We ran WC on Sc$_2$Ru$_4$GaTl (P4/mmm, no. 123) and found that its calculated band gap is 0.00 eV.
When Y2CuAgSe4 (Pm) (+1.2% biaxial strain in the (001) plane) is calculated with HSE06, the calculated band gap is 2.21 eV.